Y2NiAuAl4 (Amm2)
functional: r2SCAN
minimum Ni–Al interatomic distance: 2.46 Å
minimum Au–Al interatomic distance: 2.60 Å
minimum Y–Ni interatomic distance: 2.83 Å
minimum Y–Au interatomic distance: 2.90 Å

LaBi2O4Cl (P4/mmm)
functional: r2SCAN shifted to the HSE06 gap
calculated absorption edge offset above Eg: 0.68 eV
direct absorption onset at α = 10 μm⁻¹: 4.22 eV
direct-transition absorption coefficient α(589 nm): 0.00 per μm
ideal solar cell efficiency η (thickness L = 0.5 μm, direct absorption): 4.4 %

ordered KMgAs0.5P0.5 (P4mm)
functional: r2SCAN+rVV10 shifted to the HSE06 gap
calculated absorption edge offset above Eg: 0.09 eV
direct absorption onset at α = 10 μm⁻¹: 3.27 eV
direct-transition absorption coefficient α(589 nm): 0.00 per μm
ideal solar cell efficiency η (thickness L = 0.5 μm, direct absorption): 14.1 %

KNa2O(OH) (I4mm)
functional: r2SCAN
Bader partial charge averaged over K sites: 0.81 e
Bader partial charge averaged over Na sites: 0.83 e
Bader partial charge averaged over O sites: -1.52 e
Bader partial charge averaged over H sites: 0.59 e

BaMgO2 (P3121)
functional: r2SCAN
electron DOS effective mass: 0.46 m_e
conduction band effective density of states Nc at room temperature: 7.9e+18 cm⁻³
energy separation to the next conduction band: 0.94 eV
hole effective mass mp*: 8.8 m_e
hole DOS effective mass: 14 m_e
NV (300 K): 1.3e+21 cm⁻³

Sn2VBr6 (P21/c)
functional: r2SCAN+U+rVV10 shifted to the HSE06 gap
calculated absorption edge offset above Eg: 0.25 eV
direct absorption onset at α = 10 μm⁻¹: 3.82 eV
direct-transition absorption coefficient α(589 nm): 0.00 per μm
ideal solar cell efficiency η (thickness L = 0.5 μm, direct absorption): 7.0 %

Ti2RhPd5 (Pbam)
functional: r2SCAN
density of states at the Fermi level: 0.45 per eV per atom

Hg2SiO4 (Fddd)
functional: r2SCAN+rVV10
Hg 5d PDOS per atom integrated over occupied states: 9.8
occupied Hg 5d band centre relative to the VBM: -5.06 eV
Si 3p PDOS per atom integrated over occupied states: 0.9
occupied Si 3p band centre relative to the VBM: -4.26 eV
O 2p PDOS per atom integrated over occupied states: 5.2
occupied O 2p band centre relative to the VBM: -2.90 eV

PrMg2Ni9 (R-3m)
functional: r2SCAN
elastic stiffness constant C11: 229 GPa
elastic stiffness constant C12: 106 GPa
elastic stiffness constant C13: 86.6 GPa
elastic stiffness constant C33: 268 GPa
elastic stiffness constant C44: 66.6 GPa
elastic stiffness constant C14: 10.6 GPa

GdRuSi (P4/nmm), 99Ru Mössbauer effect
functional: r2SCAN
ruthenium isomer shift referenced to metallic ruthenium: -0.25 mm/s
quadrupole coupling eQV_zz at the Ru site: 0.59 mm/s
EFG tensor eigenvalue Vzz for Ru: 7.62 ×10²¹ V/m²
EFG asymmetry parameter η at the Ru site: 0.00

C12H14CoN4O6S2 (P21/c)
functional: r2SCAN+rVV10
EFG tensor eigenvalue Vzz for Co: -15.9 ×10²¹ V/m²
EFG asymmetry parameter η at the Co site: 0.25
magnitude of the Co quadrupole coupling constant: 162 MHz
highest ν_NQR(Co): 34.5 MHz
EFG tensor eigenvalue Vzz for S: 21.6 ×10²¹ V/m²
EFG asymmetry parameter η at the S site: 0.15

TiV8 (I4/mmm)
functional: r2SCAN
ε2^inter(0.5 eV): 110
ε2^inter(0.75 eV): 68
ε2^inter(1 eV): 40
ε2^inter(1.25 eV): 26
ε2^inter(1.5 eV): 25
ε2^inter(2 eV): 27

Ni5GeSb (P4/mmm)
functional: r2SCAN
average volume per atom: 13 Å³/atom

Ba2Fe2P2N (C2/m)
functional: r2SCAN
formation energy per atom: -0.9 eV per atom

HfV5Mo6 (Immm)
functional: r2SCAN
ħω_p (intraband, unscreened): 6.53 eV
minimum Drude plasma frequency over polarization directions: 5.62 eV
lowest plasmon excitation energy: 11.25 eV
quasi-static Q_LSPR (−ε1/ε2) at 633 nm: 0.04
opaque-surface solar absorptance α_sol: 32 %
light transmittance τv of a 10 nm layer: 15 %

Ti5S8 (Pm)
functional: r2SCAN+rVV10
elastic stiffness constant C46: -1.1 GPa

C16H17NO4SZn (P21)
functional: r2SCAN+rVV10
hole effective mass mh* at 6° from [001]: 9.2 m_e
mh* along b: 28 m_e

SrP2 (P21/m)
functional: r2SCAN
ε′(633 nm): 3.8
imaginary part of the dielectric function at 633 nm: 4.9

YbRhAl (Pnma)
functional: r2SCAN
color coordinate L*: 79
a* (CIELAB colour): -1
CIE 1976 b* coordinate: 1
C* (CIELAB color): 1

Au5Sb3 (P4/mmm)
functional: r2SCAN
Fermi-level density of states g(EF) in the presence of SOC: 0.36 per eV per atom

Li5MoBr8 (Cmmm)
functional: HSE06
calculated direct gap Eg^dir: 3.71 eV

ordered Sr3Sb1.5As0.5 (P21/c), 121Sb Mössbauer effect
functional: r2SCAN+rVV10
average isomer shift relative to InSb: 1.18 mm/s

La5Si3N (I4/mcm)
functional: r2SCAN
relative change in magnetic moment per unit volumetric strain, (dM/M)/(dV/V): 1.23
incompressibility K: 55.1 GPa

CsInPo2 (I4/mcm)
functional: r2SCAN shifted to the HSE06 gap with spin–orbit coupling
n(E ⊥ c) at 589 nm: 2.82
index of refraction for c-polarized light (589 nm): 3.65